{"formula": "Cs₂Hg₂SnCl₄", "sg": "I4/mmm", "xc": "r²SCAN+rVV10", "average Bader charge of Cs [e]": 0.86, "average Bader charge of Hg [e]": 0.07, "average Bader charge of Sn [e]": 1.15, "average Bader charge of Cl [e]": -0.75}
{"formula": "ScRuPtIn", "sg": "F4̄3m", "xc": "r²SCAN", "ħω_p [eV]": 2.81, "Fermi velocity vF (rms) [×10⁵ m/s]": 6.24, "bulk resistivity × electron mean free path [×10⁻¹⁶ Ω m²]": 41.8}
{"formula": "Sc2SiAs", "sg": "Cmcm", "xc": "r²SCAN", "imaginary part of the dielectric constant due to interband transitions at 3 eV": 15, "imaginary part of the dielectric constant due to interband transitions at 5 eV": 8.9}
{"formula": "RbAcSnSe₃", "sg": "P2₁/m", "xc": "r²SCAN+rVV10", "average volume of rubidium atoms by Bader partitioning [Å³]": 29.7, "average volume of actinium atoms by Bader partitioning [Å³]": 26.2, "average volume of tin atoms by Bader partitioning [Å³]": 26.3, "average volume of selenium atoms by Bader partitioning [Å³]": 42.2}
{"formula": "CaCo₂F₆", "sg": "P3̄1m", "xc": "r²SCAN+U", "m* of holes parallel to the (001) plane [m0]": 12}
{"formula": "CaPdO3", "sg": "P6322", "xc": "r²SCAN", "ratio of bulk to shear moduli (K/G)": 2.24, "longitudinal wave speed cL [km/s]": 6.00, "transverse sound velocity [km/s]": 3.17, "mean sound speed [km/s]": 3.55, "Debye temperature (ΘD) [K]": 443, "minimum lattice contribution to the thermal conductivity [W/mK]": 1.2}
{"formula": "CrO₃", "sg": "Pnma", "xc": "r²SCAN+rVV10", "average Bader charge of Cr [e]": 2.21, "average Bader charge of O [e]": -0.74}
{"formula": "CaPd₂Ga₂", "sg": "P4/nmm", "xc": "r²SCAN", "bandwidth of hyperbolic dispersion [eV]": 0.00, "mean ε2 over 800–2500 nm (interband only, no Drude term)": 45}
{"formula": "Ca₂NF", "sg": "R3m", "xc": "r²SCAN", "formation energy [eV/atom]": -2.19}
{"formula": "K2Tl3OsO6", "sg": "C2/m", "xc": "r²SCAN", "Os-projected spin moment magnitude from a calculation with spin-orbit coupling [μB]": 0.42, "total spin moment M_spin with spin–orbit coupling (SOC) [μB per formula unit]": 0.93}
{"formula": "BaNiF₆", "sg": "R3̄m", "xc": "r²SCAN+U", "average Bader charge of Ba [e]": 1.80, "average Bader charge of Ni [e]": 1.87, "average Bader charge of F [e]": -0.61}
{"formula": "LuBiO₄", "sg": "I4₁/a", "xc": "r²SCAN", "convex hull distance ΔE_hull [meV per atom]": 7, "E_coh per atom [eV/atom]": 5.17, "ρ_calc [g cm⁻³]": 9.75, "E_form (SOC) [eV/atom]": -2.098}
{"formula": "Rb2AgPbBr5", "sg": "Cmc21", "xc": "r²SCAN+rVV10", "Rb 4p electron count per atom (filled states)": 6.0, "barycentre of the filled part of the Rb 4p band referenced to the valence band edge Ev [eV]": -9.73, "Ag 4d electron count per atom (filled states)": 9.9, "barycentre of the filled part of the Ag 4d band referenced to the valence band edge Ev [eV]": -2.03, "Pb 6s electron count per atom (filled states)": 2.0, "barycentre of the filled part of the Pb 6s band referenced to the valence band edge Ev [eV]": -6.88}
{"formula": "CuSn(NH₃)₂(OH)₆", "sg": "P1̄", "xc": "r²SCAN+rVV10", "pressure derivative of the band gap [meV/GPa]": 0.6, "theoretical band gap volume deformation potential [eV]": -0.02, "theoretical hydrostatic deformation potential of the lowest direct gap (dE/d ln V) [eV]": -0.28, "d ln μ/d ln V of the magnetic moment μ": 0.10, "K [GPa]": 40.8}
{"formula": "Sm3Ru2Ge4", "sg": "C2/m", "xc": "r²SCAN", "mean ε2 over 800–2500 nm (interband only, no Drude term)": 32}
{"formula": "C21H14O5", "sg": "P-1", "xc": "r²SCAN+rVV10", "theoretical minimum direct band gap [eV]": 2.50}
{"formula": "Zr₆Fe₂Au", "sg": "Immm", "xc": "r²SCAN", "formation energy [eV/atom]": -0.11}
{"formula": "Rb₂LiPdF₆", "sg": "I4/mmm", "xc": "r²SCAN", "me* (DOS) [m0]": 12, "electron effective density of states (Nc) at room temperature [per cm³]": 1.1e+21, "energy difference from the first conduction band to the next with the same spin [eV]": 0.30, "effective hole mass [m0]": 6.0, "hole DOS effective mass [m0]": 6.7, "VB effective density of states at room temperature [per cm³]": 4.4e+20}
{"formula": "Ni₅PtSe₈", "sg": "F4̄3m", "xc": "r²SCAN", "MFA critical temperature Tc [K]": 92, "Curie–Weiss temperature [K]": -4.4, "spin-wave bandwidth [meV]": 231}
{"formula": "Pd₄P", "sg": "Pm", "xc": "r²SCAN", "Pd–P nearest-neighbor distance [Å]": 2.27}
{"formula": "ScIBr", "sg": "P2₁/m", "xc": "HSE06", "theoretical bandgap [eV]": 0.65}
{"formula": "Cs3KHg2F9", "sg": "P-3m1", "xc": "r²SCAN", "Hg–F nearest-neighbor distance [Å]": 2.19, "K–F nearest-neighbor distance [Å]": 2.51, "Cs–F nearest-neighbor distance [Å]": 3.20}
{"formula": "NbNiGe", "sg": "Pnma", "xc": "r²SCAN", "absorption cross section per unit volume of a small sphere in water from 400 to 700 nm [μm²/μm³]": 12, "absorption cross section per unit volume of a small sphere in water from 700 to 1350 nm [μm²/μm³]": 4.5}
{"formula": "Na₂MoReO₆", "sg": "P2₁/c", "xc": "r²SCAN+U", "effective hole mass along the ab-plane normal [m0]": 0.84, "m*h,a [m0]": 2.8, "hole effective mass along b [m0]": 3.1}
{"formula": "K4Y3MnS8", "sg": "R-3m", "xc": "r²SCAN+rVV10", "average volume per atom [Å3/atom]": 24.5}
{"formula": "Ba₂AgAu₃Sb₄", "sg": "P4̄m2", "xc": "r²SCAN+rVV10", "wavelength of the reflectance dip [nm]": 740, "reflectivity at the dip [%]": 41}
{"formula": "Eu₂Co₃O₈", "sg": "C2/m", "xc": "HSE06", "theoretical minimum direct band gap [eV]": 2.23}
{"formula": "Pb₂Ac₂O₇", "sg": "Fd3̄m", "xc": "HSE06", "theoretical bandgap [eV]": 1.77}
{"formula": "Mg2TaPt3Sb3", "sg": "Cc", "xc": "r²SCAN", "electron effective mass [m0]": 0.27}
{"formula": "Ho₂Sn₂O₇", "sg": "Fd3̄m", "xc": "GW (G₀W₀@r²SCAN)", "remark": "4f levels left out", "theoretical minimum direct band gap [eV]": 5.14, "quasiparticle weight at the valence band maximum": 0.78, "quasiparticle weight at the conduction band minimum": 0.84, "theoretical band gap in the presence of spin-orbit coupling [eV]": 5.12, "theoretical minimum direct band gap with spin-orbit coupling [eV]": 5.12}
{"formula": "C₇H₄OCl₂", "sg": "P2₁", "xc": "r²SCAN + spin-orbit coupling", "valence-band spin splitting Δv [meV]": 0.00, "conduction-band spin splitting Δc [meV]": 0.00}
{"formula": "Zr4NiSn", "sg": "P4/mcc", "xc": "r²SCAN", "local magnetic moment on Ni [μB]": 0.13}